{"compound": "cubic FeCo", "space_group": "Pm3̄m", "system": "(110) slab, 9.9 Å thick film", "method": "r2SCAN", "magnetization M [Bohr magnetons per atom]": 2.4}
{"compound": "tetragonal aluminum monoxycarbide", "space_group": "I4̄2d", "system": "(110) slab, 9.4 Å thick film", "method": "r2SCAN", "EA [eV]": 3.5}